Calculated properties

* surface dissociation step AlH2(CH3)* + * → AlH(CH3)* + H* on Al/Ni-terminated NiAl(110): rev-vdW-DF2 Al-H bond length in the transition state (breaking bond) 2.31 Å, imaginary frequency of the transition state (magnitude, rigid slab) 291 cm⁻¹, net atomic Bader charges summed over the adsorbate in the transition state 0.31 e
* ZnInGaO4 (space group R3m), interstitial Ag, in the growth that favours it most, with chemical potentials relative to the elements of 0 eV for Ag: r²SCAN with HSE06 band edges (remark: a lower state may be missing; not checked against measurements) E_f(q = +2, E_F = E_VBM) 0.30 eV, E_f(q = +1, E_F = E_VBM) 1.20 eV, formation energy with the Fermi level at midgap 2.71 eV
* an O vacancy near the interface of amorphous SiO2 on amorphous InGaZnO4, 6.4 Å into the amorphous InGaZnO4 from interface 1, total charge 0, reaction: the O vacancy + H2 → 2 H on its cations: RPBE (remark: one path at one site in one model; may include a change elsewhere in the stack; not checked against measurements) relative energy of the transition state (zero: separated neutral site and H2 gas molecule) 1.90 eV, relative energy of the final state (zero: separated neutral site and H2 gas molecule) 0.95 eV
* OH-terminated amorphous SiO2 (4.1 OH nm⁻²), C atom (in a molecule with no bond to the surface; bonded to 2 H and 2 C) of intact adsorbed (2,4-dimethylpentadienyl)(ethylcyclopentadienyl)ruthenium, adsorbed at an areal density of 0.69/nm²: r²SCAN on r²SCAN+rVV10 geometries (remark: one small patch, and a learned potential made the glass; the surface is metastable, as it has a lower form) ground-state q_Bader(C) 0.07 e, Bader atomic charge q(C) in the core-hole final state, hole charge counted -1.08 e, change in adsorbate Bader electron population from the ground state to the core-hole state (overestimates electron transfer) 0.05
* clean copper (111) surface, (cyclopentadienyl)tris(dimethylamido)hafnium adsorbed on a full inhibitor layer of aniline (bound by aniline → C6H6N* + ½ H2; 5.4 per nm²), supercell area of 1.48 nm²: optB88-vdW//r²SCAN+rVV10 (remark: not checked against measurements) adsorption energy of the intact molecule, negative when bound -0.79 eV
* Σ9 (552)/(-1-12)[1-10] asymmetric tilt grain boundary in CsCl-type RuAl: r2SCAN (remark: not checked against measurements) interfacial work of separation 3.80 J/m2
* dimerized Si(100)-(2×1) with one terminal Si-Cl bond per dimer atom, etch step (*Si)2(*SiCl)SiCl + HF(g) → (*Si)2(*SiCl)SiF + HCl(g) (HF replacing Cl), in-plane cell area of 1.18 nm²: HSE06-D3(BJ)//r²SCAN+rVV10 (remark: its k-points omit Γ, so the gap may be too wide) calculated pre-reaction bandgap of the thin slab with surface states 1.95 eV, slab HOMO energy vs. vacuum before the reaction step -6.55 eV, slab LUMO energy vs. vacuum before the reaction step -4.60 eV, calculated energy gap E_g of the thin slab with its surface states at the transition state 1.94 eV, calculated thin-slab band gap including surface states after the reaction step and removal of any gaseous product 1.95 eV, vacuum-referenced energy of the slab's highest occupied state after reaction and desorption of any volatile product -6.61 eV
* wurtzite ZnO (space group P63mc), In on Zn's site next to a vacancy of Zn, charge 0, spin 1/2, about C1 symmetry, nucleus: Zn with 4 O at 1.92 to 2.01 Å, 2.01 Å from the atom with the most spin: r²SCAN on HSE06 geometries C_Q(⁶⁷Zn) 11.1 MHz, local spin population from Voronoi analysis 0.014 electrons
* Si2=N• dangling bond near the Si3N4/Si(001) interface, 3.0 Å into the amorphous Si3N4 from interface 1, total charge 0, reaction: N• + H2 → N-H + H: HSE06 (remark: one path at one site in one model; the released atom ends up bonded, not free; an end point may not be fully relaxed; not checked against measurements) ΔE_rxn (separated reactants → separated products) -0.17 eV
* peroxide-type STH defect (q = +2) in a-InGaZnO (In/Ga/Zn = 1/3/6), within a few Å of a VBM O site, initial bond lengths: O–Ga 1.86 Å, O–Zn 1.92 Å, O–In 2.11 Å: DD-PBE0 (remark: a learned potential made the glass; not checked against measurements, and a related check on crystals missed; one site in one model) E_c − ε(+2/0) 2.65 eV, ε(+2/0) − E_v 1.08 eV
* combined attack of HF and H3O⁺ on a Si(CH2SiH3)(OH)2-NHSiH3 cluster representing SiCN with Si–N bond rupture in aqueous medium, associative route in 1 M pre-associated etchant with 3 extra explicit solvent waters: ωB97M-V/SMD//B3LYP-D4 (remark: this method missed its lab check) Gibbs free energy of association of the separated reactants into the reactant complex at 25 °C 16.5 kJ/mol, ΔG_TS1 relative to the sum of the isolated reactants (Si–F bond making, T = 25 °C) 23.2 kJ/mol, free energy of the adduct intermediate relative to the isolated reactants at 25 °C -11.6 kJ/mol, relative free energy of TS2 at 25 °C (Si-N cleavage, separated reactants taken as zero) -7.0 kJ/mol, ΔG(separated reactants → product complex) at 25 °C -71.2 kJ/mol
* B-substituted wurtzite Al0.75Sc0.25N (8.33% cation-site substitution), σ = 0, Al32Sc12B4N48 SQS (one configuration), lowest path found for P reversal of 48 f.u., no constraint on the path: r2SCAN (remark: not checked against measurements) ferroelectric switching barrier 50.1 meV per formula unit
* bare copper(111) versus amorphous SiO2, OH coverage 4.1 nm⁻², initial uptake of bis(cyclopentadienyl)dimethylhafnium after the inhibitor trimethoxy(propyl)silane (100 Pa; a layer with a one-molecule gap in each cell wherever it stays), gas-phase precursor at a pressure of 10 Pa: transition-state theory on optB88-vdW//r²SCAN+rVV10 (no better than guessing on published processes) (remark: r2SCAN+rVV10 missed its lab check on sticking probabilities; first steps on ideal surfaces, not a film's selectivity; one patch of a glass that a learned potential made; the limits are for a further step that takes 1 s or no time; the slab has a lower form; this approach missed its lab check on selectivity; uptake on Cu(111) may be too high) lower bound on log10 of the ratio of uptake rates, Cu(111) to SiO2, at 150 °C -11.8, lower bound on log10 of the ratio of uptake rates, Cu(111) to SiO2, at 250 °C -4.8, lower bound on log10 of the ratio of uptake rates, Cu(111) to SiO2, at 350 °C -3.8, log10(uptake rate on Cu(111) / uptake rate on SiO2) at 150 °C, upper limit -6.1, log10(uptake rate on Cu(111) / uptake rate on SiO2) at 250 °C, upper limit 0.1, log10(uptake rate on Cu(111) / uptake rate on SiO2) at 350 °C, upper limit 0.3
* amorphous Al2O3 surface with an OH density of 7.2 nm⁻², reaction O-H* + GaMe3 → O-GaMe2* + CH4 (GaMe3 = trimethylgallium) at a full inhibitor layer of (dimethylamino)trimethylsilane (bound by SiMe3(NMe2) + H* → SiC3H9* + C2H7N; 2.7 per nm²), less one molecule per cell,, surface cell area 1.11 nm², p = 10 Pa: transition-state theory on rev-vdW-DF2//r²SCAN+rVV10 (remark: not checked against measurements; one patch of a glass that a learned potential made; the slab has a lower form; with estimated vibrations) Arrhenius parameter E_a for the rate constant from the adsorbed state at 250 °C 0.37 eV, log10[k(250 °C)/s⁻¹] for the adsorbed precursor state reacting 9.6, base-10 logarithm of the reverse rate coefficient in s⁻¹ at 250 °C -5.8, E_a,des of the gaseous product at 250 °C (Arrhenius) 0.14 eV, base-10 logarithm of the product desorption rate constant in s⁻¹ at 250 °C 11.1, log10 of the probability of reaction per gas-surface collision at 250 °C -0.4
* cubic TiC (space group No. 225), Mn at the C position: optB86b-vdW on r²SCAN geometries (remark: not checked against measurements) Mn impurity formation energy, referenced to bulk Mn and diamond 5.20 eV
* amorphous HfO2 surface with an OH density of 6.7 nm⁻², reaction [C4H10O3P]* + Ru(tmm)(CO)3 → [C4H10O3P]Ru(tmm)(CO)2* + CO (Ru(tmm)(CO)3 = tricarbonyl(trimethylenemethane)ruthenium) at a full inhibitor layer of butylphosphonic acid (bound by BuPO3H2 + OH* → PC4H10O3* + H2O; 3.3 per nm²), less one molecule per cell,, surface cell area 1.19 nm², p = 10 Pa: transition-state theory on HSE06-D3(BJ)//r²SCAN+rVV10 (remark: not checked against measurements; an unconfirmed saddle; one patch of a glass that a learned potential made; the separated products may be too high; with estimated vibrations) lg(r_net / s⁻¹) per site, competing pathways excluded, T = 150 °C -12.8, lg(r_net / s⁻¹) per site, competing pathways excluded, T = 250 °C -10.5, lg(r_net / s⁻¹) per site, competing pathways excluded, T = 350 °C -8.8